First-principles data

Nd2Ni2In in I41/amd
functional: DFT-r2SCAN
shear modulus μ: 32 GPa
E-modulus: 84 GPa

PdAlSi in F-43m
functional: DFT-r2SCAN
shear modulus μ: 34 GPa
E-modulus: 93 GPa

Al₃₅NbN₃₆ in P3m1
functional: DFT-r2SCAN
shear modulus μ: 126 GPa
E-modulus: 314 GPa

AgAl₂F₇ in P-1
functional: DFT-r2SCAN
shear modulus μ: 41 GPa
E-modulus: 103 GPa

AgCuAl2Te4 in I-4
functional: r2SCAN+rVV10
shear modulus μ: 21 GPa
E-modulus: 57 GPa

Mn₆GeSi in P4/mmm
functional: DFT-r2SCAN
shear modulus μ: 93 GPa
E-modulus: 228 GPa

Hf₃SnC₂Sb in R3m
functional: DFT-r2SCAN
shear modulus μ: 28.8 GPa
E-modulus: 74.2 GPa

MgMoB₄ in Immm
functional: DFT-r2SCAN
shear modulus μ: 208 GPa
E-modulus: 483 GPa

Rb₂LiGdH₆ in Fm-3m
functional: DFT-r2SCAN
shear modulus μ: 13 GPa
E-modulus: 31 GPa

BiNi₂TaRe₂O₁₄ in P3
functional: r2SCAN+U+rVV10
shear modulus μ: 31 GPa
E-modulus: 79 GPa

BaLaH₂OF in P4/nmm
functional: r2SCAN+rVV10
shear modulus μ: 34 GPa
E-modulus: 86 GPa

MoIrB in P6₃mc
functional: DFT-r2SCAN
shear modulus μ: 144 GPa
E-modulus: 374 GPa

Sr₆Nb₂O₁₁ in P1
functional: r2SCAN+rVV10
shear modulus μ: 41 GPa
E-modulus: 107 GPa

Na₄CaPd₁₅ in P4/mmm
functional: DFT-r2SCAN
shear modulus μ: 37 GPa
E-modulus: 100 GPa

KTaN2 in P4/nmm
functional: r2SCAN+rVV10
shear modulus μ: 40 GPa
E-modulus: 105 GPa

Ag₂CdGeTe₄ in I-42m
functional: r2SCAN+rVV10
shear modulus μ: 13 GPa
E-modulus: 37 GPa